Crystal & System & Functional & Work function [eV] \\
\hline
Ni2AuZn & (100) film, about 8 Å thick (on the ordered crystal's own axes) & PBEsol & 5.08 \\